Calculated properties

| Compound | Symmetry | Theory | Compression modulus [GPa] |
|---|---|---|---|
| Ta3Bi2RbCs2O12 | #12 | r2SCAN+rVV10 | 52 |
| Ga4Y4Ba | #59 | r2SCAN+rVV10 | 42 |
| SnBe2GeAs4 | #17 | r2SCAN+rVV10 | 74 |
| wurtzite GeC | P63mc | r2SCAN+rVV10 | 194 |
| Al14Ir19Si28 | #139 | r2SCAN | 188 |
| Pd3AsS5 | #19 | r2SCAN | 60 |
| Ni2CoSe | #129 | r2SCAN | 50 |
| Sn4Rh | #142 | r2SCAN | 74 |
| AlZnNi2 | #225 | r2SCAN | 174 |
| Sr2ThSi4O12 | P4/nbm | PBEsol | 125 |
| FeCu2S3 | #44 | r2SCAN | 84 |
| Hg2GeO4 | #70 | r2SCAN | 69 |
| LiNaSiB3 | #166 | r2SCAN | 55 |
| MgGeTeO6 | #163 | r2SCAN+rVV10 | 144 |
| LiMg2Ni3 | P63/mmc | r2SCAN | 97 |
| Zr4MgC2N3 | #71 | r2SCAN | 226 |
| SnMnCo2 | #225 | r2SCAN | 173 |
| AlZn2CuTe4 | #121 | r2SCAN | 53 |
| Ni3GaSb | P-6m2 | r2SCAN+rVV10 | 165 |
| W2MnRb6O12 | #12 | r2SCAN+U | 29 |
| NaLaCo2O5 | P21/m | r2SCAN | 157 |
| SrLaTiN3 | C2/c | r2SCAN | 100 |
| In19P14Te7 | P31m | r2SCAN+rVV10 | 46 |
| Nb6Zr20CaN27 | #225 | PBEsol | 277 |